Calculated properties

Within r2SCAN+rVV10, polar orthorhombic (Pca21) HfO2 (clamped to the polar phase's (001) plane at -1% biaxial strain, in its own lowest orientation) is found to have an effective coordination number of Hf of 6.8, a mean bond length around Hf of 2.124 Å, an effective coordination number of O of 3.4 and a mean bond length around O of 2.122 Å.